Hf-site W in o-HfO2 (space group #29) (charge -3, spin 1/2, about C1 symmetry, nucleus: Hf with 7 O at 2.05 to 2.25 Å, 3.62 Å from the atom with the most spin) was studied in DD-PBE0 on HSE06 geometries (remark: hardly checked against measurements for such a metal; the electron may be partly the host's own; the isotropic part lacks core polarization), where its isotropic ¹⁷⁷Hf hyperfine coupling a equals 10.5 MHz and its axial ¹⁷⁷Hf hyperfine coupling b (A∥ = a + 2b) equals 0.36 MHz.